Within r2SCAN, cubic K6Na2OSe (Fm-3m, no. 225) is found to have a theoretical density of 1.48 g cm⁻³, a formation energy with respect to competing phases of 155 meV/atom, a cohesive energy Ec of 1.90 eV/atom and a total DOS at the Fermi energy of 0.04 per eV per atom.

Within r2SCAN+rVV10, U2O5 (Cmmm) is found to have a B0 of 154 GPa.

Within r2SCAN, monoclinic Li2MgTiO4 (P21/c, no. 14) is found to have a formation energy of -2.84 eV/atom.

Within PBE, CrV2O6 (P42/mnm) is found to have a theoretical density of 4.67 g cm⁻³, a formation energy with respect to competing phases of 39 meV/atom, a cohesive energy Ec of 5.95 eV/atom and a total DOS at the Fermi energy of 0.39 per eV per atom.

hexagonal Ca6CoP4 (P63mc, no. 186) was studied in r2SCAN, where its theoretical density equals 2.76 g cm⁻³, its formation energy with respect to competing phases equals 122 meV/atom, its cohesive energy Ec equals 3.89 eV/atom and its total DOS at the Fermi energy equals 0.01 per eV per atom.

Within r2SCAN, Cs2Mg3Nb2S9 (P1) is found to have a calculated bandgap of 2.61 eV.

orthorhombic ScMnBe4 (Cmmm, no. 65) was studied in r2SCAN, where its net magnetic moment μ equals 0.00 Bohr magnetons per atom.

Within LDA, trigonal CaZrTeO6 (P312, no. 149) (compare: mixture) is found to have a LDA equilibrium volume of 13.14 A^3/atom and a LDA-calculated formation enthalpy ΔHf at 0 K of -2.616 eV/atom.

Within r2SCAN, orthorhombic NaTcO3 (Pnma, no. 62) is found to have a modulus of rigidity (G) of 94.1 GPa and an E of 232 GPa.

monoclinic NiMnSe2 (C2, no. 5) was studied in r2SCAN, where its energy of the lowest non-ferromagnetic order relative to the ferromagnetic state equals 13 meV per magnetic atom.

NbO2Cl (Pnma) was studied in r2SCAN+rVV10, where its V/N equals 18.2 A^3/atom.

rhombohedral VTcF6 (R-3, no. 148) was studied in HSE06+D3, where its maximum local magnetic moment equals 2.19 μB and its magnetization equals 0.00 T.